Calculated properties

crystal	symmetry	system	method	result
alpha-Bi	-	substitutional Rh dopant (RhBi), 1 in every 32 substituted	MACE-MPA-0 (machine-learned potential)	substitutional energy 0.5 eV
cubic O1 Sc3 Zr1	Pm-3m	neutral missing Sc atom (VSc), 40 atoms/cell	DFT (PBEsol)	near-Fermi-level density of states (DOS, window half-width ≈ 0.4 eV) 1.259 states/eV per atom
Au1 Ca2 Pd1	-	slab cut parallel to the (110) plane, roughly 10 angstroms thick	HSE12	electron work function 2.8 eV
Ca2IrPd3Sn4	P-4m2	Bi substituting for Sn (site 1 of 3), 1 in 16	HSE06 hybrid DFT	substitutional energy 0.5 eV
1T-SnSe2	P-3m1	Cd-on-Sn substitution (CdSn), 1 in every 9 substituted	r2SCAN+rVV10	a 3.836 Å; c lattice constant 6.067 Å; average distance from the dopant site to its 6 nearest neighbors 2.771 Å; volume change per atom -1.927 %
A15 V3Pd	-	Mo-on-vanadium substitution (Mo_V), 1 in every 24 substituted	HSE06 hybrid DFT	substitutional energy 0.4 eV
rhombohedral As2 Ga3 In1 N2(11-20)	R3m	d_slab = 7.2 Å	HSE12s+SOC	calculated direct gap Eg,dir 1.050 eV
orthorhombic Cu1 S3 Sr1 Y1	Cmcm	neutral missing Cu atom (VCu), 36-atom supercell, elemental reference states	r2SCAN+D3(BJ)-ATM	E_f 1.2 eV